Simulation summary

Crystal; Symmetry; Case; Theory; Remark; Result
amorphous In-Ga-Zn-O (In:Ga:Zn = 3:1:1); -; "Zn atom (neighbours O at 1.93, 2.06, 2.07 and 2.08 Å; nearest metal In at 3.06 Å; 3.12 Å from the defect) at an O vacancy holding one H (charge 0; as H on metal; the missing O was bonded to 2 In and 2 Zn; nearest metals Zn at 1.9 Å, In at 2.3 Å, In at 2.3 Å, Zn at 2.5 Å and Zn at 3.1 Å)"; r2SCAN; "a learned potential made the glass; it may ionize in a larger cell; this form is never the stable one in HSE06"; "s-orbital spin population in the atom's PAW sphere 0.018 electrons; atomic p spin population (PAW sphere) 0.012 electrons; d spin density integrated over the atom's PAW sphere 0.007 electrons"
Si(100)-(2×1):Cl with one Cl on each dimer atom; -; "etch step (*Si)SiCl3 + Br(g) → *Si• + SiBrCl3(g) (Br• breaking the last Si-Si back bond; once the site has reacted with 2 Cl2), surface unit cell of 1.18 nm²"; HSE06-D3(BJ)//r2SCAN+rVV10; "not checked against measurements; includes the strain of a crowded layer; its electronic state is in doubt; without the halogen atom's spin-orbit coupling"; energy of the adsorbed products relative to the separated reactants, before desorption -3.99 eV
beta-Ga2O3; C2/m; Li on Ga's site next to Si on Ga's site, charge +1, spin 1, on the Ga site with 4 O at a mean 1.84 Å and the Ga site with 4 O at a mean 1.84 Å, about C1 symmetry, nucleus: Ga with 6 O at 1.93 to 2.07 Å, 2.03 Å from the atom with the most spin; HSE06; -; "⁶⁹Ga nuclear quadrupole coupling eQV_zz/h 13.7 MHz; EFG asymmetry parameter η 0.64; N↑ − N↓ in the atom's Voronoi cell -0.007 electrons; s-orbital spin population in the atom's PAW sphere -0.004 electrons; PAW-sphere p spin population of the atom -0.007 electrons"
(V_N + H) near the interface of polar-oriented Al0.25Ga0.75N with overlying Si3N4; -; within Al0.25Ga0.75N at 1.4 Å from interface 1, formed by Si3N4 and the metal-polar (0001) surface of Al0.25Ga0.75N; HSE06; "one site in one model; this method missed its lab check"; one third of the trace of the 69Ga hyperfine tensor A, atom with the most spin, charge state -1 1886.4 MHz
a-In-Ga-O (cation ratio In:Ga = 1:5); -; "O atom (bonded to 3 Ga; 3.39 Å from the defect) at interstitial H (charge -1; as a hydroxyl; nearest metals Ga at 2.6 Å, In at 2.7 Å, Ga at 2.8 Å, Ga at 2.9 Å and Ga at 3.2 Å)"; LAK on r2SCAN geometries; "such values missed their lab check; a learned potential made the glass; metals trap two of the electrons, and in HSE06 such forms are almost never as stable as charge +1; includes a lasting rearrangement of the glass"; electric quadrupole coupling constant C_Q of the O-17 nucleus 4.68 MHz
free-standing (0001) film of 6 cation layers cut from hexagonal (P-3m1) La2O3; -; 2×2 periodicity, unpassivated, Y substituted for La at 1 per 53 Å² cell in cation layer 2 from the surface, orientation indexed to a = 3.9 Å, b = 3.9 Å, c = 6.1 Å; LDA on r2SCAN+rVV10 geometries; the same calculation in r2SCAN+rVV10 missed its lab check; Y segregation energy relative to the slab centre (negative if favourable) -0.216 eV per Y
Mn replacing Al at the 180° (11-20) DW in wurtzite-phase AlN; -; (11-20) armchair IDB, defect in the -1 charge state, 107 Å² of wall per defect, wall constrained to stay flat while moving; LDA on r2SCAN+rVV10 geometries; "not checked against measurements; uncorrected for its images' field, which can attract the wall"; "E_b (wall step through the defect, easier direction) 1.846 eV; energy barrier for the DW to step through the point defect, hard direction of motion 1.846 eV; overall barrier to wall passage through the defect, lower-barrier direction 2.013 eV; ΔE_barrier for the DW to pass the defect, overall, harder direction 2.013 eV"
amorphous In-Ga-Zn-O (In:Ga:Zn = 2:1:3); -; "metal with a share of the trapped electrons at interstitial H (charge -1; with two electrons trapped on metals)"; r2SCAN ΔSCF; "not checked against measurements; a learned potential made the glass; some sites may ionize in a larger cell; some sites aren't minima in HSE06; most sites include a lasting rearrangement of the glass; most sites are probably less stable than at charge +1"; dispersion (1 s.d.) of indium 3d core-level shifts among the 29 such sites occupied by indium 0.32 eV